Relaxed structures from a DFT study of As on O's site at the threading screw (c-type) dislocation in ZnO (P63mc)

They can include metastable forms and reference structures, such as a clean host or a free molecule. Learned potentials proposed many of the starting structures, and made any amorphous part.

The defect in the dipole's cell (AsO335Zn336, charge -1), relaxed in r2SCAN:
672
Lattice="17.7143 -19.567 2.6031 20.9673 19.567 -2.603 0 0 10.4225" pbc="T T T"
O 27.652 12.09 -1.485
O 18.052 12.116 -1.408
O 16.493 14.882 -1.431
O 21.238 12.129 -1.269
O 24.453 12.112 -1.296
O 19.637 14.963 -1.172
Zn 14.751 10.266 -1.062
O 22.857 14.94 -1.112
Zn 16.385 7.5 -0.85
Zn 27.706 10.21 -0.904
Zn 16.391 13.003 -0.873
O 21.251 17.76 -0.865
Zn 26.095 7.412 -0.757
Zn 18.002 10.252 -0.794
Zn 19.599 7.452 -0.66
Zn 24.472 10.231 -0.71
Zn 21.226 10.251 -0.675
Zn 26.098 13.023 -0.703
Zn 19.613 13.06 -0.657
Zn 17.971 4.667 -0.569
Zn 22.841 7.45 -0.625
Zn 22.856 13.036 -0.6
Zn 17.993 15.863 -0.574
Zn 21.207 4.669 -0.457
Zn 24.458 4.657 -0.495
Zn 21.243 15.837 -0.424
Zn 19.586 1.892 -0.217
Zn 22.805 1.886 -0.192
O 32.494 1.962 -0.154
O 5.149 4.657 -0.122
Zn 1.92 0.892 0.077
Zn 5.143 0.882 0.084
Zn 37.376 0.887 0.112
O 8.313 4.784 0.078
Zn 14.567 -0.883 0.188
Zn 24.402 -0.888 0.174
Zn 8.329 0.84 0.182
Zn 34.073 0.924 0.19
O 9.771 2.137 0.165
O 34.06 4.675 0.189
Zn 27.634 -0.873 0.325
O 9.993 7.474 0.418
Zn 16.319 -3.663 0.523
Zn 6.745 3.663 0.489
Zn 25.994 -3.688 0.597
O 11.648 4.665 0.602
O 11.592 10.278 0.572
O 30.953 -4.604 0.721
Zn 11.539 1.535 0.747
O 30.797 4.59 0.725
O 13.212 7.485 0.788
Zn 13.111 -3.595 0.857
Zn 32.526 3.585 0.902
Zn 9.835 3.929 0.921
Zn 8.286 6.584 0.854
O 29.243 7.409 0.934
O 14.806 10.291 0.919
Zn 27.603 -6.547 0.959
Zn 29.151 -3.84 1.032
O 8.279 -4.64 1.088
Zn 30.895 -1.623 1.09
O 13.439 2.01 1.077
O 14.824 4.711 1.144
O 16.419 7.484 1.128
O 27.635 10.217 1.075
O 16.413 13.098 1.106
Zn 11.554 -6.518 1.243
O 32.783 -1.971 1.186
O 9.955 -1.733 1.2
O 27.625 4.588 1.227
Zn 11.539 6.539 1.218
O 26.03 7.418 1.221
O 18.02 10.283 1.184
Zn 30.856 -6.499 1.339
O 19.604 7.444 1.318
O 21.22 10.269 1.305
O 24.434 10.257 1.269
O 19.623 13.103 1.323
O 26.046 13.073 1.278
Zn 9.945 -9.353 1.386
O 5.11 -4.637 1.401
O 17.976 4.622 1.411
Zn 30.924 6.45 1.353
O 22.818 7.442 1.355
Zn 13.136 9.353 1.388
O 22.835 13.078 1.378
O 18.014 15.927 1.411
Zn 9.967 -3.709 1.506
O 29.206 1.704 1.472
O 21.194 4.625 1.523
O 24.422 4.615 1.487
Zn 29.304 9.278 1.549
Zn 14.74 12.152 1.545
Zn 8.347 -6.535 1.616
O 6.723 -1.827 1.573
O 21.237 15.891 1.556
Zn 32.54 -3.854 1.691
O 3.517 -1.822 1.727
O 35.739 -1.761 1.65
O 16.328 1.777 1.675
O 25.982 1.81 1.729
Zn 29.319 3.706 1.697
Zn 13.139 3.836 1.659
Zn 27.691 6.495 1.742
Zn 14.748 6.6 1.66
Zn 16.363 9.362 1.707
O 19.555 1.816 1.764
O 22.782 1.817 1.791
Zn 26.063 9.293 1.816
Zn 17.984 12.139 1.831
Zn 27.667 12.056 1.754
Zn 16.365 14.933 1.813
Zn 17.962 6.53 1.912
Zn 19.594 9.327 1.896
Zn 22.831 9.325 1.937
Zn 24.457 12.11 1.937
Zn 6.764 -3.756 2.002
Zn 16.319 3.73 2.004
Zn 21.203 6.532 2.026
Zn 24.445 6.525 1.981
Zn 21.214 12.126 1.962
O 17.895 -0.989 2.092
O 21.164 -0.974 2.096
O 1.914 0.975 2.058
O 5.164 0.975 2.071
O 37.339 0.993 2.091
Zn 26.071 3.751 2.121
Zn 19.595 14.932 2.056
Zn 22.844 14.903 2.12
Zn 3.519 -3.746 2.163
O 14.537 -1.045 2.22
O 24.428 -0.98 2.156
Zn 11.068 -0.655 2.246
O 8.375 1.003 2.181
O 33.982 1.089 2.226
Zn 19.562 3.743 2.195
Zn 22.81 3.743 2.224
O 27.709 -1.033 2.324
Zn 8.271 -0.935 2.27
Zn 34.093 -0.894 2.287
Zn 14.604 0.965 2.295
O 19.619 -14.907 2.42
O 19.55 -3.751 2.375
O 22.801 -3.753 2.405
Zn 5.139 -0.966 2.432
Zn 27.529 0.929 2.442
Zn 21.233 17.688 2.374
O 16.363 -14.894 2.502
O 16.298 -3.755 2.501
Zn 1.906 -0.955 2.471
Zn 37.35 -0.945 2.462
Zn 30.358 0.608 2.459
Zn 17.928 0.95 2.468
Zn 21.161 0.956 2.514
Zn 24.379 0.96 2.532
O 6.769 3.755 2.48
O 17.981 -12.123 2.618
O 21.224 -12.116 2.593
O 19.587 -9.322 2.636
O 17.951 -6.529 2.611
O 21.189 -6.527 2.562
O 26.046 -3.764 2.577
O 24.433 -12.072 2.717
O 16.35 -9.339 2.75
O 22.817 -9.306 2.674
O 24.437 -6.534 2.673
O 11.549 1.108 2.684
O 14.731 -12.112 2.804
O 14.709 -6.583 2.813
O 13.063 -3.808 2.845
Zn 19.529 -1.829 2.81
Zn 22.775 -1.831 2.84
Zn 3.536 1.827 2.788
Zn 35.729 1.847 2.846
O 8.355 6.573 2.83
O 26.069 -9.324 2.866
O 27.67 -6.547 2.935
Zn 16.263 -1.807 2.854
Zn 6.743 1.823 2.903
O 32.454 3.808 2.893
O 9.959 3.851 2.873
Zn 18.001 -15.875 2.987
Zn 21.232 -15.889 2.978
O 13.09 -9.339 3.014
O 29.261 -3.784 3.007
Zn 26.004 -1.834 2.967
O 30.882 -1.148 2.973
Zn 14.772 -15.869 3.136
O 11.46 -12.141 3.123
Zn 17.946 -4.623 3.125
Zn 21.165 -4.626 3.076
Zn 5.12 4.632 3.1
Zn 19.609 -13.082 3.171
Zn 22.822 -13.084 3.223
Zn 19.578 -7.444 3.231
O 11.48 -6.529 3.223
Zn 24.381 -4.633 3.181
Zn 9.831 1.919 3.205
O 11.601 6.509 3.201
Zn 16.384 -13.076 3.273
Zn 17.992 -10.273 3.296
Zn 21.199 -10.263 3.263
Zn 16.379 -7.464 3.349
Zn 22.785 -7.432 3.267
O 30.914 -6.477 3.321
Zn 14.756 -4.685 3.317
O 30.847 6.469 3.338
Zn 24.398 -10.229 3.387
O 9.876 -9.338 3.364
Zn 13.18 -1.946 3.409
Zn 32.627 1.95 3.437
Zn 8.264 4.685 3.386
Zn 34.16 4.679 3.361
O 13.2 9.311 3.369
Zn 13.158 -13.066 3.519
Zn 14.768 -10.26 3.48
Zn 25.996 -7.452 3.453
Zn 27.554 -4.669 3.467
O 9.763 -3.856 3.475
Zn 29.124 -1.892 3.457
O 29.245 9.278 3.53
O 14.807 12.129 3.526
Zn 27.639 -10.228 3.646
Zn 13.156 -7.471 3.644
O 8.248 -6.569 3.596
O 13.135 3.587 3.627
O 14.782 6.471 3.634
Zn 9.926 7.457 3.638
O 32.523 -3.656 3.657
O 29.12 3.792 3.663
O 27.607 6.523 3.724
O 16.403 9.303 3.685
O 27.631 12.082 3.733
Zn 11.546 -10.292 3.795
Zn 29.238 -7.42 3.77
Zn 11.537 -4.644 3.816
O 26.021 9.303 3.795
Zn 11.532 10.268 3.807
O 18.024 12.122 3.809
O 16.438 14.934 3.793
Zn 30.823 -4.62 3.94
Zn 30.915 4.585 3.918
Zn 11.477 4.653 3.856
O 17.991 6.476 3.89
O 19.615 9.3 3.874
O 22.823 9.308 3.916
O 21.226 12.132 3.942
O 24.441 12.13 3.916
Zn 9.944 -7.483 4.013
O 6.686 -3.659 3.992
O 11.337 -1.379 3.967
O 16.36 3.653 3.981
O 21.206 6.489 4.003
O 24.413 6.485 3.961
Zn 13.119 7.456 4.037
O 19.619 14.961 4.038
O 3.481 -3.685 4.143
O 30.766 1.421 4.085
O 26.011 3.669 4.108
O 22.849 14.948 4.101
O 19.575 3.685 4.173
O 22.794 3.683 4.204
Zn 29.315 7.414 4.153
Zn 14.745 10.258 4.151
Zn 9.556 -2.159 4.34
Zn 32.389 -1.794 4.307
O 8.191 -0.794 4.251
O 34.094 -0.793 4.291
O 14.591 0.843 4.292
Zn 14.676 4.62 4.334
Zn 27.69 10.205 4.317
Zn 16.367 13.04 4.329
Zn 8.274 -4.784 4.373
O 1.883 -0.893 4.45
O 5.081 -0.883 4.41
O 37.338 -0.882 4.44
O 27.534 0.835 4.423
O 17.912 0.895 4.444
Zn 12.743 1.731 4.358
Zn 16.341 7.448 4.357
Zn 17.976 10.247 4.414
O 21.233 17.757 4.353
O 21.158 0.902 4.492
O 24.376 0.887 4.509
Zn 27.623 4.743 4.507
Zn 19.574 7.449 4.548
Zn 26.046 7.463 4.466
Zn 21.209 10.253 4.537
Zn 24.449 10.253 4.505
Zn 26.088 13.038 4.51
Zn 5.113 -4.67 4.627
Zn 28.969 2.118 4.604
Zn 17.921 4.651 4.645
Zn 22.817 7.458 4.587
Zn 22.841 13.045 4.614
Zn 19.598 13.057 4.554
Zn 17.977 15.858 4.649
Zn 24.416 4.667 4.713
O 16.323 -1.876 4.842
O 19.558 -1.873 4.79
O 22.801 -1.88 4.819
O 3.579 1.881 4.767
Zn 16.215 1.863 4.802
O 35.834 1.935 4.82
Zn 21.177 4.667 4.752
Zn 21.228 15.835 4.79
Zn 6.693 -1.883 4.899
O 26.068 -1.883 4.947
Zn 35.673 -1.855 4.857
O 6.86 1.866 4.886
O 17.989 -15.8 4.967
O 21.238 -15.816 4.957
Zn 3.495 -1.891 4.968
Zn 19.521 1.888 4.987
Zn 22.763 1.893 5.032
Zn 25.971 1.905 5.001
O 14.739 -15.776 5.114
O 19.61 -13.031 5.149
O 21.186 -4.651 5.055
O 17.94 -4.649 5.103
O 10.189 1.887 5.137
O 5.184 4.65 5.082
O 16.362 -13.021 5.25
O 22.845 -13.028 5.203
O 21.214 -10.235 5.241
O 19.581 -7.442 5.209
O 22.821 -7.434 5.244
O 24.44 -4.652 5.161
O 17.986 -10.251 5.272
O 16.37 -7.485 5.325
O 14.773 -4.782 5.296
Zn 17.944 -0.882 5.316
Zn 21.172 -0.89 5.324
Zn 1.955 0.898 5.285
Zn 5.196 0.887 5.299
Zn 37.427 0.903 5.301
O 34.185 4.804 5.34
Zn 18.014 -17.724 5.393
O 24.446 -10.223 5.364
O 26.062 -7.452 5.43
O 27.668 -4.671 5.443
O 13.313 -2.137 5.382
O 29.352 -1.859 5.442
Zn 24.403 -0.893 5.374
Zn 14.754 -0.84 5.402
Zn 8.532 0.881 5.385
Zn 34.301 0.889 5.412
O 32.835 2.167 5.393
O 8.431 4.659 5.355
O 13.118 -12.985 5.493
O 14.732 -10.228 5.457
Zn 27.615 -0.832 5.544
O 27.699 -10.236 5.625
O 13.09 -7.472 5.627
Zn 19.567 -3.672 5.608
Zn 22.79 -3.679 5.639
O 10.011 7.466 5.617
Zn 16.397 -14.931 5.746
Zn 19.62 -14.936 5.653
Zn 16.339 -3.661 5.713
Zn 6.769 3.662 5.722
Zn 21.215 -12.118 5.826
O 11.488 -10.277 5.777
O 29.315 -7.437 5.752
Zn 17.978 -6.479 5.837
Zn 21.189 -6.479 5.798
O 11.436 -4.664 5.812
Zn 26.005 -3.664 5.821
O 11.642 4.663 5.828
O 11.598 10.28 5.786
Zn 18.008 -12.131 5.853
Zn 19.599 -9.299 5.869
Zn 22.803 -9.289 5.913
Zn 24.411 -6.484 5.906
O 30.934 -4.634 5.927
O 30.797 4.602 5.919
Zn 14.793 -12.111 6.024
Zn 24.404 -12.096 5.966
Zn 16.4 -9.334 5.985
O 9.871 -7.485 5.996
Zn 11.544 -1.544 5.96
Zn 31.126 1.46 6.006
Zn 8.346 6.5 6.048
O 13.202 7.47 6.013
Zn 26.026 -9.31 6.101
Zn 14.797 -6.586 6.065
Zn 13.248 -3.93 6.138
Zn 9.977 3.589 6.063
O 29.237 7.431 6.138
O 14.804 10.291 6.129
Zn 13.156 -9.342 6.244
Zn 27.622 -6.517 6.167
Zn 29.202 -3.742 6.19
Zn 32.653 3.957 6.155
O 8.257 -4.713 6.347
O 9.643 -2.011 6.284
O 32.491 -1.834 6.338
O 14.805 4.632 6.306
O 16.402 7.463 6.333
O 27.649 10.257 6.296
O 16.418 13.097 6.308
Zn 11.556 -12.153 6.366
Zn 11.543 -6.541 6.426
O 13.125 1.726 6.423
O 26.037 7.435 6.446
O 18.015 10.275 6.391
O 27.653 4.614 6.487
Zn 11.528 6.512 6.456
O 19.606 7.447 6.528
O 21.224 10.269 6.516
O 24.439 10.265 6.484
O 19.628 13.098 6.533
O 26.06 13.088 6.489
Zn 9.948 -9.355 6.595
Zn 30.848 -6.5 6.569
O 5.104 -4.622 6.607
O 29.232 1.815 6.559
O 17.978 4.631 6.628
Zn 30.908 6.478 6.559
O 22.824 7.443 6.566
Zn 13.139 9.342 6.598
O 22.844 13.08 6.592
O 18.033 15.929 6.633
Zn 30.711 -1.252 6.691
Zn 13.116 3.701 6.723
O 21.205 4.627 6.733
O 24.434 4.613 6.693
Zn 14.744 12.154 6.749
Zn 32.471 -3.746 6.824
O 35.679 -1.781 6.841
O 16.361 1.824 6.798
Zn 14.737 6.527 6.831
Zn 29.309 9.299 6.762
O 21.252 15.887 6.768
Zn 8.335 -6.602 6.866
Zn 9.94 -3.84 6.866
O 3.516 -1.815 6.949
O 6.75 -1.779 6.871
Zn 16.357 9.344 6.907
O 19.571 1.824 6.968
O 22.815 1.819 7.01
O 26.079 1.784 6.973
Zn 29.336 3.732 7.002
Zn 27.698 6.529 6.986
Zn 26.077 9.319 7.034
Zn 17.986 12.133 7.036
Zn 27.708 12.114 6.961
Zn 16.38 14.928 7.011
Zn 17.96 6.539 7.12
Zn 19.594 9.33 7.104
Zn 22.837 9.327 7.148
Zn 24.474 12.121 7.148
Zn 6.76 -3.731 7.203
Zn 16.32 3.753 7.225
Zn 21.205 6.535 7.235
Zn 24.45 6.525 7.193
Zn 21.222 12.127 7.174
O 17.922 -0.974 7.303
O 21.167 -0.967 7.304
O 1.964 0.973 7.265
O 5.209 0.987 7.281
O 37.445 0.986 7.281
Zn 26.078 3.736 7.327
Zn 19.61 14.926 7.269
Zn 22.865 14.907 7.33
O 18.061 -17.668 7.369
Zn 3.514 -3.74 7.382
O 14.707 -1.007 7.403
O 24.394 -0.978 7.353
O 8.559 1.045 7.416
O 34.36 1.032 7.374
Zn 19.57 3.749 7.4
Zn 22.821 3.746 7.442
Zn 8.47 -0.964 7.493
O 27.59 -1.004 7.512
Zn 34.017 -0.891 7.462
Zn 12.02 0.638 7.465
Zn 14.812 0.931 7.492
O 19.642 -14.905 7.632
O 22.803 -3.752 7.618
O 19.563 -3.744 7.588
Zn 37.303 -0.947 7.646
O 31.694 0.548 7.617
Zn 21.264 17.69 7.573
O 16.393 -14.889 7.724
O 16.316 -3.753 7.704
Zn 1.893 -0.954 7.681
Zn 5.143 -0.951 7.656
Zn 17.944 0.967 7.663
Zn 21.181 0.963 7.719
Zn 24.44 0.96 7.732
Zn 27.757 0.978 7.68
O 6.789 3.756 7.7
O 18 -12.118 7.83
O 21.244 -12.122 7.805
O 19.6 -9.325 7.848
O 17.964 -6.53 7.818
O 21.2 -6.533 7.775
O 26.041 -3.755 7.799
O 24.478 -12.118 7.941
O 22.837 -9.324 7.889
O 24.442 -6.539 7.883
O 11.53 -1.122 7.904
O 14.773 -12.062 8.002
O 16.37 -9.323 7.961
O 14.73 -6.571 8.043
Zn 19.545 -1.821 8.03
Zn 3.579 1.835 7.997
O 8.372 6.582 8.022
O 26.078 -9.33 8.077
O 27.676 -6.545 8.143
O 13.124 -3.854 8.089
Zn 16.339 -1.822 8.13
Zn 22.764 -1.829 8.06
Zn 6.833 1.807 8.051
Zn 35.923 1.861 8.149
O 10.023 3.804 8.051
O 32.505 3.84 8.104
Zn 18.025 -15.876 8.202
Zn 21.256 -15.886 8.187
O 13.095 -9.327 8.225
O 29.272 -3.764 8.182
Zn 25.949 -1.821 8.195
Zn 14.796 -15.876 8.345
Zn 17.964 -4.627 8.326
Zn 21.172 -4.632 8.288
Zn 5.142 4.627 8.323
Zn 19.623 -13.082 8.383
Zn 22.84 -13.092 8.438
O 11.472 -12.13 8.352
Zn 19.588 -7.448 8.442
O 11.479 -6.51 8.409
Zn 24.381 -4.639 8.39
Zn 13.252 -1.924 8.43
Zn 32.924 1.953 8.371
O 11.601 6.525 8.436
Zn 16.398 -13.067 8.476
Zn 18.003 -10.271 8.51
Zn 21.211 -10.269 8.475
Zn 22.796 -7.446 8.477
Zn 29.056 -1.877 8.534
Zn 8.329 4.681 8.522
O 30.842 6.416 8.543
Zn 24.421 -10.262 8.594
O 9.878 -9.312 8.577
Zn 16.401 -7.458 8.577
O 30.917 -6.448 8.552
Zn 14.818 -4.686 8.604
Zn 9.911 1.943 8.615
Zn 34.211 4.68 8.644
O 13.203 9.331 8.578
Zn 14.786 -10.224 8.698
Zn 26.005 -7.456 8.659
Zn 27.57 -4.661 8.656
O 13.321 3.851 8.692
O 29.251 9.251 8.742
O 14.817 12.134 8.731
Zn 13.214 -12.974 8.75
Zn 13.155 -7.457 8.846
O 8.299 -6.476 8.841
O 9.943 -3.595 8.834
O 32.558 -3.625 8.824
O 14.835 6.563 8.812
Zn 27.647 -10.242 8.856
Zn 9.925 7.463 8.858
O 16.422 9.339 8.887
Zn 11.547 -10.269 9.009
Zn 29.244 -7.414 8.98
As 30.781 -0.21 9.046
O 29.272 3.489 8.99
Zn 11.546 4.639 9.028
O 27.657 6.42 8.961
O 26.047 9.27 9.01
Zn 11.532 10.272 9.015
Zn 11.603 -4.656 9.067
Zn 30.844 -4.573 9.144
O 18.011 6.489 9.102
O 19.632 9.299 9.083
O 22.837 9.301 9.126
Zn 9.962 -7.46 9.246
O 6.721 -3.655 9.181
O 11.75 1.371 9.181
O 16.399 3.657 9.215
Zn 30.973 4.539 9.171
O 21.225 6.489 9.213
O 24.434 6.474 9.169
Zn 13.138 7.472 9.228
O 26.033 3.655 9.302
O 3.507 -3.685 9.36
O 19.608 3.685 9.379
O 22.822 3.684 9.42
Zn 29.331 7.388 9.38
Zn 8.401 -4.626 9.539
O 8.483 -0.841 9.491
O 34.229 -0.767 9.475
O 14.898 0.791 9.473
Zn 32.64 -1.84 9.63
Zn 10.32 -1.737 9.558
O 5.167 -0.894 9.633
O 37.384 -0.872 9.629
O 18.005 0.882 9.642
Zn 13.53 2.154 9.557
Zn 14.809 4.778 9.592
O 1.922 -0.897 9.66
O 27.612 0.824 9.683
O 21.199 0.892 9.697
O 24.41 0.877 9.711
Zn 27.738 4.58 9.674
Zn 5.158 -4.652 9.841
Zn 29.387 1.709 9.897
Zn 6.859 -1.865 9.999
O 19.535 -1.872 10.01
O 22.799 -1.879 10.04
O 3.536 1.88 9.976
O 6.764 1.88 10.038
O 16.243 -1.865 10.114
Zn 35.741 -1.845 10.082
Zn 16.39 1.88 10.125
O 35.736 1.899 10.125
O 18.013 -15.799 10.183
O 21.257 -15.808 10.166
Zn 3.552 -1.884 10.166
O 26.062 -1.894 10.179
Zn 26.039 1.882 10.158
O 14.766 -15.778 10.335
O 17.911 -4.643 10.308
O 21.171 -4.65 10.266
O 19.61 -13.021 10.361
O 22.847 -13.033 10.416
O 19.564 -7.435 10.42
O 24.423 -4.663 10.369
O 12.915 -1.889 10.362
O 16.365 -13.004 10.456
O 17.969 -10.23 10.487
O 21.207 -10.233 10.452
O 22.809 -7.437 10.454
Zn 17.904 -0.887 10.532
Zn 21.161 -0.894 10.537
Zn 18.083 -17.724 10.616
O 24.44 -10.228 10.569
O 26.045 -7.466 10.637
O 16.327 -7.44 10.551
O 14.66 -4.661 10.572
O 27.642 -4.714 10.636
O 29.268 -2.021 10.583
O 13.133 -12.998 10.724
O 14.725 -10.221 10.674
O 27.698 -10.232 10.837
O 13.073 -7.467 10.825
Zn 19.549 -3.676 10.819
Zn 22.78 -3.684 10.849
Zn 16.425 -14.91 10.943
Zn 19.641 -14.927 10.864
Zn 21.221 -12.116 11.038
O 11.483 -10.285 10.987
O 29.314 -7.43 10.963
Zn 21.18 -6.48 11.008
O 11.445 -4.667 11.039
Zn 18.01 -12.113 11.064
Zn 19.594 -9.293 11.081
Zn 22.801 -9.292 11.12
Zn 17.964 -6.471 11.056
Zn 24.4 -6.492 11.117
Zn 24.416 -12.106 11.163
Zn 16.383 -9.299 11.198
O 9.881 -7.479 11.222
Zn 14.803 -12.099 11.251
Zn 26.018 -9.321 11.31
Zn 14.737 -6.503 11.261
Zn 13.146 -9.33 11.456
Zn 11.544 -12.167 11.565
O 18.013 -17.678 12.595
